Computed values

According to PBE0-D3(BJ), the gas-phase reaction AlH2(iBu) → AlH2 + iBu (remark: not checked against measurements) has a bond dissociation enthalpy at 298 K of 310.4 kJ/mol and a reaction entropy at 298 K and 1 bar of 172 J/(mol K).
According to CCSD(T)//PBE0-D3(BJ), the gas-phase reaction SiHEt3 → SiHEt2 + Et has a bond dissociation enthalpy at 298 K of 362.8 kJ/mol.